[SevenNet-l3i5 (machine-learned potential)] Ba2SrZr2Nb2O12 in R-3m (remark: doubtful: the cell and its end members may not have kept one structure): excess enthalpy over a mechanical mixture of R-3m Sr3Zr2Nb2O12 and R-3m Ba3Zr2Nb2O12 = -2.090 meV atom⁻¹
[LDA] BaSr2Zr2Nb2O12 in R3m (remark: doubtful: it includes the strain energy of another functional's geometry): excess enthalpy over a mechanical mixture of R-3m Sr3Zr2Nb2O12 and R-3m Ba3Zr2Nb2O12 = -1.471 meV atom⁻¹